Simulation summary

r²SCAN with HSE06 band edges gives a F-for-O substitution in zirconium titanate (ZrTiO4) in #13 (at (x, y, z) = (0.24, 0.08, 0.59), Wyckoff 4g) (remark: further charges may be stable) a number of unpaired electrons in the +1 charge state of 0.00 and a number of unpaired electrons in the 0 charge state of 1.
r²SCAN with HSE06 band edges gives Ag vacancy in Ag2SeO3 in P21/c (site 4e at 0.22 0.75 0.1) (remark: further charges may be stable) a free-to-bound emission linewidth at room temperature (electron capture in charge state 0) of 0.49 eV.